We ran r²SCAN on Cl3 F3 Lu1 Y1 (Fmm2) and found that its average electron effective mass is 0.82 m_e.
When Ca2 Cd2 P3 (C2/m) is calculated with GGA-PBEsol, the average electron effective mass is 0.23 m_e.
We ran TASK on Bi1 Ca2 Mg1 Sb1 (Cmc21) and found that its average electron effective mass is 0.34 m_e.
When As2 Bi1 Cd2 O10 Sb1 (P1) is calculated with r²SCAN, the average electron effective mass is 1.15 m_e.
We ran r²SCAN on Ag6 As1 P1 S6 (R3) and found that its average electron effective mass is 0.47 m_e.
When Al5 As2 Sb3 (R3m) is calculated with DFT-LDA, the average electron effective mass is 0.10 m_e.
When GaSeTe (P1) is calculated with r²SCAN+rVV10+SOC, the average electron effective mass is 0.26 m_e.
We ran GGA-PBEsol on Bi1 Lu1 O4 (P2/c) and found that its average electron effective mass is 0.22 m_e.
We ran r²SCAN on BaSrCd2Cr4O16 (P-4m2) (remark: doubtful: two programs disagree under PBEsol) and found that its average electron effective mass is 4.41 m_e.
We ran r²SCAN+D3(BJ)-ATM on Br1 Cl3 I4 Zr4 (P1) (remark: doubtful) and found that its average electron effective mass is 0.90 m_e.
When Hg1 S1 Se1 Zn1 (Cc) is calculated with WC (remark: doubtful: the gap is so narrow that the bands may be inverted), the average electron effective mass is 0.03 m_e.
When Hg2 Si1 Te4 (I-42m) is calculated with r²SCAN, the average electron effective mass is 0.12 m_e.
We ran r²SCAN+D3(BJ)-ATM+SOC on a freestanding sheet of S4 Sn1 Te1 (C2/m) (thickness 1 layer) and found that its average electron effective mass is 0.42 m_e.
When Cs3 F6 Ga1 (R-3) is calculated with r²SCAN, the average electron effective mass is 0.44 m_e.
We ran DFT-LDA on a sheet of ZrSnSe4 (P21/m) (2 layers) and found that its average electron effective mass is 0.56 m_e.
When Ag1 Ca1 F1 Te1 (P4/nmm) is calculated with SOGGA, the average electron effective mass is 0.20 m_e.
When Ag1 Cs2 I6 La1 (P-3m1) is calculated with r²SCAN, the average electron effective mass is 0.71 m_e.
We ran r²SCAN on As2 Fe2 Se1 Te1 (P-1) (remark: doubtful) and found that its average electron effective mass is 1.97 m_e.
When O7 Sb2 Te2 (C2/m) is calculated with r²SCAN (remark: doubtful), the average electron effective mass is 0.74 m_e.
We ran r²SCAN+D3(BJ)-ATM on Ba1 In1 O5 Ta1 (C2/c) and found that its average electron effective mass is 0.46 m_e.
When Mg3 S1 Se2 (Pm) is calculated with GGA-PBEsol, the average electron effective mass is 0.21 m_e.
We ran HISS+SOC on a freestanding sheet of β-arsenic tritelluride (3 layers thick) and found that its average electron effective mass is 0.10 m_e.
We ran LMBJ on monocalcium aluminate (P21/m) (remark: doubtful) and found that its average electron effective mass is 1.92 m_e.
When K2Li3Br5 (C2/m) is calculated with r²SCAN, the average electron effective mass is 0.37 m_e.
We ran GGA-PBEsol on Ba1 F6 Mg1 Pb1 (Cmcm) and found that its average electron effective mass is 0.78 m_e.
When a freestanding sheet of Ga3 In1 Se4 (P2/m) (2 layers thick) is calculated with rVV10, the average electron effective mass is 0.13 m_e.
When Br1 Cl4 I1 Te1 Tl2 (I4) is calculated with r²SCAN, the average electron effective mass is 0.83 m_e.
When CaMgZn2Se4 (Amm2) is calculated with TASK, the average electron effective mass is 0.26 m_e.
We ran r²SCAN on Ca4 Se1 Sr2 Te5 (C2/m) (remark: doubtful) and found that its average electron effective mass is 0.37 m_e.
We ran TM on Al5P4As (Cm) (remark: doubtful) and found that its average electron effective mass is 0.32 m_e.
When Ge2PN3 (P21) is calculated with GGA-PBEsol, the average electron effective mass is 0.60 m_e.
When Cs2 Se4 Sn2 Sr1 (C2/m) is calculated with PBEsol+D3(BJ), the average electron effective mass is 0.32 m_e.